crystal, symmetry, case, theory, result
lithium orthogermanate, P-1, -, DFT-r2SCAN, volumetric mass density 3.32 g/cm^3; formation energy ΔEcp relative to the most competing phases 99 meV atom⁻¹; cohesive energy (E_coh) 4.44 eV/atom
HfSnO4, P2_12_12, -, r²SCANh, ΔHf -2.81 eV/atom
LuAsS, Pnma, -, DFT-r2SCAN, cell volume per atom 19.7 Å^3/atom
Pt2SnSi, P212121, -, DFT-r2SCAN, cell volume per atom 18.1 Å^3/atom
LiCuGe, F-43m, -, DFT-r2SCAN, total magnetic moment per atom 0.00 μB/atom
thallium(I) tetrachloroaluminate, I4_1/a, -, r²SCAN+rVV10, cell volume per atom 28.3 Å^3/atom
Sr2LuTaO6, C2/m, -, DFT-HSE06, ΔHf -3.28 eV/atom
NiMnF4, P2_1/c, -, r²SCAN+U, ΔHf -2.63 eV/atom
KCr3S5, P21/m, -, DFT-r2SCAN, total magnetic moment per atom 0.33 μB/atom
antiperovskite Mn3IrN, Pm-3m, -, DFT-r2SCAN, maximum local magnetic moment 3.18 μ_B; saturation magnetic polarisation Js 0.00 T; magnitude of the spin polarization at the Fermi level 0.0 %; energy advantage of parallel spin alignment over the best alternative arrangement -235.5 meV per magnetic atom
CsLiF2, C2/c, -, DFT-r2SCAN, theoretical Eg (direct) 7.40 eV
Rb2KTaSe4, P-1, -, DFT-r2SCAN, cell volume per atom 38.1 Å^3/atom
CrOsB8, P2_12_12, -, DFT-PBE, total magnetic moment per atom 0.00 μB/atom
YNiAl4Ge2, R-3m, -, DFT-PBE, cell volume per atom 18.8 Å^3/atom
Li4SbS2Br3, P2_1/m, compare: mixture, RPBE against the same mixture, energy above the competing-phase mixture (RPBE) 5 meV atom⁻¹
MoSCl, F-43m, -, HSEsol, theoretical electronic band gap 1.82 eV
CsLiMn2As2, Pmmn, -, r²SCAN+rVV10, total magnetic moment per atom 0.00 μB/atom
ZrNb3O6, R-3, -, DFT-r2SCAN, volumetric mass density 5.50 g/cm^3; cohesive energy (E_coh) 7.08 eV/atom
LiCrTiO4, P4122, -, r²SCAN+U, cell volume per atom 10.3 Å^3/atom
GdScWO6, Pna2_1, -, PBE0, total magnetic moment per atom 0.00 μB/atom
Ba4HfTi3O12, R3m, -, r²SCANh, ΔHf -3.49 eV/atom
Rb3NiO2(O2)2, P-1, -, r²SCAN+U, ΔHf -1.08 eV/atom
CsLuO2, P-3m1, -, DFT-HSE06, cell volume per atom 17.9 Å^3/atom
Cs2RbI3, P6_3/mcm, -, HSEsol, total magnetic moment per atom 0.00 μB/atom